Simulation summary

RPBE on r2SCAN geometries run on Nb1 Si2 in P6_222, Au diffusing by the vacancy mechanism, substitutional on the Si site, paired with V_Si (remark: not checked against measurements; activation energies built on it missed their lab check) finished: migration energy along [001] = 0.83 eV, upper bound on the migration barrier for three-dimensional diffusion = 1.01 eV, highest saddle-point energy for solute jumps, relative to the most stable solute–vacancy pair = 0.62 eV
RPBE run on diffusion of the pair of substitutional C and a vacancy on Si sites along the Σ5 (310)[001] symmetric tilt grain boundary in fluorite CoSi2 (remark: not checked against measurements; a path might leave an antisite behind; not relaxed in its magnetic state; a lower path may exist) finished: migration energy along [001] = 2.08 eV, minimum migration barrier over directions, relative to the bulk value = 0.77 eV, migration barrier in the easiest direction minus the bulk's, plus the segregation energy = -1.67 eV
RPBE run on diffusion of the pair of substitutional Ge and a vacancy on Al sites in bulk CsCl-type IrAl (remark: not checked against measurements) finished: migration energy = 2.31 eV